W2Mo2Si7Ge (space group I4mm)
functional: LDA
remark: doubtful: it includes the strain energy of another functional's geometry
energy of mixing from WMoGe4 and WMoSi4 in the P4/mmm structure: 6.978 meV/atom

ordered W₀.₅Mo₀.₅Si₁.₂₅Ge₀.₇₅ (space group I4mm, no. 107)
functional: r2SCAN+rVV10
remark: doubtful: it includes the strain energy of another functional's geometry
energy of mixing from WMoGe4 and WMoSi4 in the P4/mmm structure: 24.85 meV/atom